compound & space group & case & functional & energy relative to the unstrained cell [meV/atom] & uniaxial stress, positive in tension [GPa] \\
\hline
aluminum tetraoxycarbide & Cmc2$_1$ & +1.5% uniaxial deformation along [001], cell otherwise fixed & r2SCAN+D4 & 1.704 & 3.288 \\